ordered Mg0.2Zn0.8Se(100) surface (space group No. 82), thickness t = 4.5 Å | HSEsol | calculated band gap: 2.97 eV
Li2IrSi3(10-10) surface (space group No. 194), thickness t = 8.6 Å | r2SCAN+SOC | N(E) within ~0.2 eV of E_F: 0.275 states/eV per atom
CaNbIr2Al (space group I-4m2), Ge substituting for Al, 1 in 5 | OFR2 (remark: doubtful: it includes the strain energy of another functional's geometry) | substitution energy E_sub: 0.55 eV
VPt2Pd (space group No. 123), neutral Pd-site vacancy (v_Pd), 32-atom supercell, elemental reference states | SevenNet-l3i5 (machine-learned potential) | formation enthalpy: 1.56 eV
ordered AgIn0.5Ga0.5SeTe(100) surface (space group No. 5), thickness t = 6.2 Å | DFT (PBEsol) (remark: doubtful: the cells may differ in a second way, such as a distortion that only some of them made, so their differences needn't come from the stated change) | electron affinity χ: 4.72 eV
Ru2Al3 (space group I4/mmm), Fe substituting for Al (next to 6 Al and 8 Ru), 1 in 15 | hybrid DFT (HSE06) | N(E) within ~0.4 eV of E_F: 0.212 states/eV per atom | spin polarisation of the electronic states near the Fermi level: -2.30 % | net spin magnetic moment per cell: 3.454 μ_B | maximum local spin moment: 3.595 μ_B
TaW2Mo4(010) surface (space group No. 8), thickness t = 6.3 Å | DFT (r2SCAN) | average distance from each atom to its closest neighbor: 2.526 Å | z_max − z_min of the slab's atomic positions: 4.886 Å | minimum interatomic distance: 2.454 Å
NaGeSbO5 (space group No. 15), O-site N (N_O) (site 2 of 3), substitution level 1/20 | DFT (r2SCAN) | substitution energy E_sub: 4.81 eV
NaRhS2(11-20) surface (space group No. 164), thickness t = 9.0 Å | DFT (r2SCAN) | surface energy γ: 1.12 J m-2
UCdO4(010) surface (space group No. 65), thickness t = 10.6 Å | hybrid DFT (HSE06) | calculated band gap: 3.80 eV
Ru4FeIr4(101) surface (space group No. 139), thickness t = 10.2 Å | DFT (r2SCAN) | N(E) within ~0.2 eV of E_F: 1.117 states/eV per atom | spin polarisation of the electronic states near the Fermi level: 0.26 % | maximum local spin moment: 3.198 μ_B
Mg2FeGa3(10-10) surface (space group No. 194), thickness t = 9.0 Å | HSE03 | magnetization M: 0.42 μB/atom
La6RhSn2 (space group No. 157), neutral La-site vacancy (V_La) (12-fold site), 27-atom supercell, elemental reference states | DFT (PBEsol) | formation enthalpy: 1.59 eV
La3Pt4Ge2 (space group C2/m), (010) surface, 6.5 Å film | DFT (r2SCAN) | calculated band gap: 0.00 eV
TiSnSb (space group Fddd), (100) surface, 8.2 Å film | DFT (r2SCAN) | surface energy γ: 1.10 J m-2
Y2Au2Sn (space group No. 136) | DFT (r2SCAN) | lattice parameter along the a axis: 7.881 Å | c: 7.517 Å
Ca3PdZn8 (space group C2/m), (100) surface, 13.1 Å film | DFT (r2SCAN) | average distance from each atom to its closest neighbor: 2.716 Å | z_max − z_min of the slab's atomic positions: 11.80 Å | minimum interatomic distance: 2.489 Å
HfVGa(100) surface (space group No. 129), thickness t = 5.5 Å | DFT (r2SCAN) | N(E) within ~0.2 eV of E_F: 1.127 states/eV per atom
Ti2Ni (space group I4/mmm), (110) surface, 12.6 Å film | DFT (LDA) | WF: 3.94 eV
ordered Cs0.5Rb0.5AuO (space group No. 71) | B3LYP | Hill shear modulus: 9.15 GPa | Young's modulus (Voigt–Reuss–Hill average): 24.32 GPa | highest phonon frequency at q = 0 for the cell used in the calculation: 518.8 cm^-1 | polycrystalline Poisson's ratio ν (Hill average): 0.329 | longitudinal acoustic velocity (polycrystalline average): 2.358 km s⁻¹ | S-wave velocity of the polycrystalline material: 1.191 km s⁻¹
2H-YCuO2 (space group P63/mmc), Co substituting for Cu, 1 in 8 | hybrid DFT (HSE06) | lattice parameter along the a axis: 3.527 Å | c: 11.38 Å | doped-site bond distance d_avg, averaged over the 2 nearest neighbours: 1.797 Å | change in cell volume per atom: 0.075 %
PtIn5 (space group No. 140) | DFT (PBEsol) (remark: doubtful) | N(E) within ~0.4 eV of E_F: 0.263 states/eV per atom
C38-type MnAlGe, Ge-site Sn (Sn_Ge), substitution level 1/8 | DFT (r2SCAN) | N(E) within ~0.4 eV of E_F: 0.370 states/eV per atom | spin polarisation of the electronic states near the Fermi level: 24.72 % | net spin magnetic moment per cell: 19.23 μ_B | maximum local spin moment: 2.765 μ_B
Sr2LaCu9 (space group No. 12), Cu-site Zn (Zn_Cu) (site 3 of 3), substitution level 1/27 | hybrid DFT (HSE06) | N(E) within ~0.4 eV of E_F: 0.408 states/eV per atom